DFT-PBE gives TaRu3 in P63/mmc a calculated density of 13.57 g/cm^3, a mean NN distance of 2.720 Å, an a of 5.588 Å, a c of 4.382 Å and a minimum nearest-neighbour distance for Ru of 2.719 Å. DFT-PBEsol predicts that Mn2RuCoGe2 in P-6m2 has a calculated density of 9.158 g/cm^3, a mean NN distance of 2.428 Å, an a of 4.146 Å, a c of 5.057 Å and a Ru-site bond length averaged over the 11 nearest neighbours of 2.593 Å. DFT-PBEsol predicts that ordered Zn<sub>0.5</sub>Hg<sub>0.5</sub>Se<sub>0.75</sub>Te<sub>0.25</sub> in Pm, no. 6 (pressure: 8 GPa) has a calculated density of 8.332 g/cm^3, a mean NN distance of 2.442 Å, a minimum first-shell distance around Te of 2.579 Å, a d<sub>max</sub> from Te to its first coordination shell of 2.781 Å and a relative volume change of -16.69 %. DFT-PBEsol predicts that PbSrZr<sub>2</sub>O<sub>6</sub> in P4/mmm, no. 123 has a calculated density of 6.719 g/cm^3, a mean NN distance of 2.236 Å, an a of 4.137 Å, a c of 8.279 Å and a Pb-site bond length averaged over the 12 nearest neighbours of 2.950 Å. DFT-PBEsol gives ordered Zr<sub>0.5</sub>Ti<sub>0.5</sub>TaSi<sub>2</sub> in Pmm2, no. 25 a calculated density of 8.155 g/cm^3, a mean NN distance of 2.591 Å, an a of 3.633 Å, a cell length b of 7.503 Å, a c of 4.582 Å and a mean radius of the first coordination shell around the tantalum site of 2.788 Å. DFT-PBE gives α-Ti in P6<sub>3</sub>/mmc, no. 194 (pressure: 2 GPa) a calculated density of 4.646 g/cm^3, a mean NN distance of 2.863 Å and a minimum nearest-neighbour distance for Ti of 2.863 Å. As measured, Ti (α, hexagonal, P63/mmc) at ambient pressure has a density of 4.5 g/cm³. DFT-PBE predicts that Pb2SnTiS6 in Pmm2 has a calculated density of 4.831 g/cm^3, a mean NN distance of 2.469 Å, an a of 4.582 Å, a cell length b of 9.591 Å, a c of 6.048 Å and a mean radius of the first coordination shell around the sulfur site of 2.558 Å. DFT-PBE predicts that Na<sub>6</sub>CTe in P-6m2, no. 187 has a calculated density of 2.221 g/cm^3, a mean NN distance of 2.721 Å, an a of 5.100 Å, a c of 9.213 Å and a Te-site bond length averaged over the 11 nearest neighbours of 3.368 Å. DFT-PBEsol gives CoAuAg<sub>2</sub> in Pmm2, no. 25 (AFM stacking of FM (010) layers) a calculated density of 12.79 g/cm^3 and a mean NN distance of 2.725 Å. DFT-PBE gives Au<sub>5</sub>Pb<sub>2</sub>O<sub>6</sub> in P-31m, no. 162 a calculated density of 11.82 g/cm^3, a mean NN distance of 2.153 Å, an a of 6.159 Å, a c of 6.394 Å and a mean radius of the first coordination shell around the gold site of 2.218 Å. DFT-PBE gives Mg<sub>3</sub>Hg<sub>4</sub>S<sub>2</sub>Se<sub>5</sub> in R3m, no. 160 a calculated density of 5.652 g/cm^3, a mean NN distance of 2.602 Å, an a of 4.296 Å, a c of 73.59 Å and a Hg-site bond length averaged over the 4 nearest neighbours of 2.667 Å. DFT-PBEsol predicts that vacancy-ordered double perovskite Cs2PtCl6 in Fm-3m (-0.75% biaxial strain in the (001) plane) has a calculated density of 4.258 g/cm^3, a mean NN distance of 2.603 Å, a minimum first-shell distance around Cl of 2.322 Å, a d<sub>max</sub> from Cl to its first coordination shell of 2.322 Å and a strain along the (001) plane normal of 0.631 %. In the lab, unstrained Cs2PtCl6 (Fm-3m) shows a density of 4.197 g/cm³.